Simulation summary

formula, symmetry, case, theory, result, measured
B2 AuZn, -, "neutral Zn_{Au}, 32 atoms/cell", r2SCAN, N(E) within ~0.4 eV of E_F 0.222 states/eV per atom, -
trigonal ZnMgO₂, P3m1, -, HSEsol, calculated widest gap in the density of states around E_F 3.206 eV; calculated electronic gap between occupied and empty levels 3.206 eV, Mg0.5Zn0.5O (alloy): band gap 4.5 eV (film)
ThCr2Si2-type Co₂SrP₂ (101), -, t_film = 3.5 Å, PBEsol, largest atomic spin magnetic moment 0.630 μB, -
rhombohedral AlGaN₂ (112̄0), R3̄m, t_film = 8.8 Å, PBEsol, surface energy γ 2.55 J/m^2, -
monoclinic AlGaAs₂, Cm, -, r2SCAN, a 6.948 Å; b 12.03 Å; c 6.949 Å, -
tetragonal Zr₂CO (110), P4/mmm, t_film = 9.2 Å, PBEsol, average nearest-neighbor distance 2.232 Å; film thickness measured between the outermost atomic centers 7.198 Å; smallest interatomic separation 2.159 Å, -
MnCoP, Pnma, "B substituting for P, 12.5% B", PBEsol, a 5.675 Å; b 3.402 Å; c 6.557 Å; ⟨d⟩ from the doped site to its 9 NNs 2.238 Å; change in cell volume per atom -2.495 %, -
ScAg, -, "(110) film, about 10 Å thick", PBE, work function 3.60 eV, -